Simulation summary

DFT-PBEsol predicts that BiAsO4 [I-4] has an effective mass of electrons of 1.32 m0. WC predicts that In2LaO6P [P-3m1, no. 164] has an effective mass of electrons of 1.34 m0. revPBE gives aluminum orthophosphate [I-4, no. 82] (uniaxial strain ∥ [110]: +2.4%) an effective mass of electrons of 0.58 m0. rev-vdW-DF2 gives Pd3P2S8 [P-3m1] (+3% uniaxial strain along [1-100]) an effective mass of electrons of 1.02 m0. DFT (LDA) predicts that Ge4S2SeTe [Pm, no. 6] has an effective mass of electrons of 0.21 m0. DFT-PBE gives Al2LaO6Sc [P4/mmm, no. 123] an effective mass of electrons of 0.81 m0. DFT-r2SCAN gives cubic cesium lead tribromide (uniaxial strain ∥ [111]: -0.8%) an effective mass of electrons of 0.23 m0. DFT-PBE predicts that Al3InO6 [R-3, no. 148] (R3 site ordering, fraction of unlike pairs = 12%) has an effective mass of electrons of 0.39 m0. mBJ gives Lu4O12Ti3 [R-3, no. 148] ((0001) in-plane biaxial strain of -3%, no out-of-plane cell relaxation) (remark: doubtful) an effective mass of electrons of 2.50 m0. RPBE gives LiNaNb2O6 [R3, no. 146] (P = 3 GPa) an effective mass of electrons of 1.27 m0. DFT-r2SCAN predicts that HfO8TiZr2 [P2, no. 3] (under +2.25% shear between [010] and [001]) has an effective mass of electrons of 0.94 m0. DFT-r2SCAN gives Al4PSb3 [Pmm2, no. 25] an effective mass of electrons of 0.26 m0. DFT (LDA) gives Ge2N4Si [P2_1/m, no. 11] ((001) in-plane biaxial strain of +3%, no out-of-plane cell relaxation) an effective mass of electrons of 0.32 m0. WC predicts that PbGeI4 [C2/m] has an effective mass of electrons of 0.37 m0. optB86b-vdW gives InAlS3 [R-3c] an effective mass of electrons of 0.13 m0. PBE+U predicts that CaO12Sn2SrTi4 [I4/mmm, no. 139] (remark: doubtful) has an effective mass of electrons of 0.66 m0. DFT-PBE predicts that AsMg2RbS [I-4m2, no. 119] has an effective mass of electrons of 0.16 m0. GLLB-SC predicts that Pb3HfZrTiO9 [P3m1] (+2% biaxial strain in the (0001) plane) has an effective mass of electrons of 0.61 m0. DFT-PBEsol gives GeSi2 [P3m1, no. 156] (uniaxial strain ∥ [0001]: +1%) an effective mass of electrons of 0.27 m0. DFT-r2SCAN predicts that ZrSiO4 [Cm] has an effective mass of electrons of 0.66 m0. GFN1-xTB (tight binding) predicts that ZrSi5N8 [Pm] (remark: doubtful) has an effective mass of electrons of 4.71 m0. GFN1-xTB (tight binding) gives HfO8Ti3 [C222, no. 21] ((001) in-plane biaxial strain of -3%, no out-of-plane cell relaxation) (remark: doubtful) an effective mass of electrons of 1.03 m0. DFT-PBEsol gives O4SeSn [Pnma, no. 62] an effective mass of electrons of 0.93 m0. DFT-PBEsol predicts that anti-PbCl2-type rubidium sulphide has an effective mass of electrons of 0.29 m0. WC predicts that Mg3S3SeZn [Pmm2, no. 25] (biaxial ε∥ = -3%, (001) plane) has an effective mass of electrons of 0.21 m0. DFT-PBEsol predicts that sodium lanthanum titanate [P4/mmm, no. 123] has an effective mass of electrons of 0.57 m0. DFT-PBEsol gives Ba4O8SnZr [C2/m, no. 12] an effective mass of electrons of 0.50 m0. DFT (LDA) predicts that Ga3In3S2Se4 [Cm, no. 8] (-3% strain along the [100] axis, no transverse cell relaxation) has an effective mass of electrons of 0.08 m0. AM05 gives wurtzite aluminum antimonide (biaxial ε∥ = +1.5%, (0001) plane) an effective mass of electrons of 0.15 m0. As measured, unstrained AlSb (F-43m) has an electron mass of 0.3 m_e (optical). GFN1-xTB (tight binding) gives rock-salt silver(I) iodide an effective mass of electrons of 0.32 m0. In experiments on AgI (phase not stated), the electron mass is 0.53 m_e (weighted average over directions). DFT-r2SCAN gives Al2GaN4Sc [Cm, no. 8] (-4.5% strain along the [010] axis, no transverse cell relaxation) an effective mass of electrons of 0.32 m0. DFT-r2SCAN predicts that Li2O6PbW [P4/m, no. 83] has an effective mass of electrons of 0.21 m0.